Simulation summary

Task: estimate the LAK on r2SCAN geometries result for an O atom (bonded to 3 In; 2.84 Å from the defect) at an O vacancy holding one H (charge +1; as H on metal; the missing O was bonded to 3 In and 1 Zn; nearest metals Zn at 1.9 Å, In at 2.2 Å, In at 2.4 Å, In at 2.6 Å and In at 3.5 Å) in amorphous In-Ga-Zn oxide (In:Ga:Zn = 2:1:1) (remark: such values missed their lab check; a learned potential made the glass).
Answer: ¹⁷O C_Q 5.86 MHz

Task: estimate the LAK on r2SCAN geometries result for an O atom (bonded to 2 Ga and 1 Zn; 3.00 Å from the defect) at interstitial H (charge -1; as H on metal; nearest metals Ga at 1.7 Å, Zn at 1.7 Å, Zn at 2.8 Å, Ga at 3.1 Å and Zn at 3.2 Å) in am-InGaZnO₄ (remark: such values missed their lab check; a learned potential made the glass; usually not the lowest form at this charge; the sign means little, as η is near 1).
Answer: ¹⁷O C_Q -2.52 MHz

Task: estimate the r2SCAN with semicore states result for an O atom (bonded to 2 Ga and 1 Zn at 1.83 to 2.05 Å) (the higher in coupling of 2 such) in amorphous Ga-Zn-O with Ga:Zn = 1:1 (defect-free, quenched sample 1) (remark: such values missed their lab check; a learned potential made the glass).
Answer: ¹⁷O C_Q 6.10 MHz

Q: What does HSE06 on r2SCAN geometries give for an O atom (bonded to 2 In and 1 Ga at 1.85 to 2.13 Å) in amorphous In-Ga oxide (In:Ga = 1:1) (defect-free, quenched sample 2) (remark: such values missed their lab check; a learned potential made the glass)?
A: The ¹⁷O C_Q is 5.65 MHz.

Task: estimate the HSE06 on r2SCAN geometries result for an O atom (bonded to 2 In and 2 Zn; 2.77 Å from the defect) at interstitial H (charge -1; as H on metal; nearest metals In at 1.9 Å, In at 2.2 Å, In at 2.5 Å, In at 2.6 Å and Zn at 3.2 Å) in non-crystalline In–Ga–Zn oxide with [In]:[Ga]:[Zn] = 4:1:1 (remark: such values missed their lab check; a learned potential made the glass; usually not the lowest form at this charge; includes a lasting rearrangement of the glass; the sign means little, as η is near 1).
Answer: ¹⁷O C_Q 2.45 MHz

Q: What does HSE06 on r2SCAN geometries give for an O atom (bonded to 2 In and 1 Ga at 1.87 to 2.16 Å) in non-crystalline In–Ga–Zn oxide with [In]:[Ga]:[Zn] = 2:2:1 (defect-free, quenched sample 1) (remark: such values missed their lab check; a learned potential made the glass)?
A: The ¹⁷O C_Q is 5.37 MHz.

Task: estimate the HSE06 on r2SCAN geometries result for an O atom (bonded to 1 In and 3 Zn; 3.46 Å from the defect) at interstitial H (charge -1; as a hydroxyl; nearest metals In at 2.3 Å, In at 2.7 Å, Zn at 2.8 Å, In at 2.8 Å and Zn at 3.0 Å) in amorphous In-Zn-O with In:Zn = 1:1 (remark: such values missed their lab check; a learned potential made the glass; it may ionize in a larger cell; metals trap two of the electrons, and in HSE06 such forms are almost never as stable as charge +1; includes a lasting rearrangement of the glass; the sign means little, as η is near 1).
Answer: ¹⁷O C_Q -1.41 MHz

Q: What does LAK on r2SCAN geometries give for an O atom (bonded to 3 Ga; 3.00 Å from the defect) at interstitial H (charge -1; as a hydroxyl; nearest metals Ga at 2.5 Å, Ga at 2.6 Å, Ga at 2.6 Å, Ga at 2.7 Å and Ga at 2.8 Å) in amorphous Ga-Zn-O with Ga:Zn = 5:1 (remark: such values missed their lab check; a learned potential made the glass; metals trap two of the electrons, and in HSE06 such forms are almost never as stable as charge +1)?
A: The ¹⁷O C_Q is 4.11 MHz.

Q: What does HSE06 on r2SCAN geometries give for an O atom (of a hydroxyl; neighbours Ga at 1.92 Å (which has 4 O), Ga at 1.93 Å (5 O); H at 0.968 Å; 0.97 Å from the defect) at interstitial H (charge +1; as a hydroxyl; nearest metals Ga at 2.5 Å, Ga at 2.6 Å, Ga at 2.9 Å, Ga at 3.0 Å and Ga at 3.3 Å) in am-Ga₂O₃ (remark: such values missed their lab check; a learned potential made the glass; the sign means little, as η is near 1)?
A: The ¹⁷O C_Q is 7.54 MHz and the asymmetry parameter η of the electric field gradient tensor is 0.90.

Task: estimate the r2SCAN result for an O atom (bonded to 1 In and 2 Ga; 2.73 Å from the defect) at an O vacancy holding two H (charge 0; as two H on metals; the missing O was bonded to 1 In and 2 Ga; nearest metals Ga at 2.1 Å, Ga at 2.4 Å, In at 2.5 Å, Ga at 2.9 Å and Ga at 3.3 Å) in non-crystalline In–Ga–Zn oxide with [In]:[Ga]:[Zn] = 1:4:1 (remark: such values missed their lab check; a learned potential made the glass).
Answer: ¹⁷O C_Q 4.62 MHz and asymmetry parameter η of the electric field gradient tensor 0.64

Q: What does r2SCAN give for an O atom (bonded to 3 Ga at 1.89 to 1.98 Å) in amorphous In-Ga-Zn oxide (In:Ga:Zn = 1:2:1) (defect-free, quenched sample 3) (remark: such values missed their lab check; a learned potential made the glass)?
A: The ¹⁷O C_Q is 4.47 MHz and the asymmetry parameter η of the electric field gradient tensor is 0.34.

Task: estimate the LAK on r2SCAN geometries result for an O atom (bonded to 2 In, 1 Ga and 1 Zn; 3.40 Å from the defect) at interstitial H (charge -1; as a hydroxyl; nearest metals Ga at 2.3 Å, In at 2.4 Å, Zn at 2.7 Å, In at 2.7 Å and Zn at 2.8 Å) in non-crystalline In–Ga–Zn oxide with [In]:[Ga]:[Zn] = 2:1:2 (remark: such values missed their lab check; a learned potential made the glass; it may ionize in a larger cell; metals trap two of the electrons, and in HSE06 such forms are almost never as stable as charge +1; the sign means little, as η is near 1).
Answer: ¹⁷O C_Q -1.02 MHz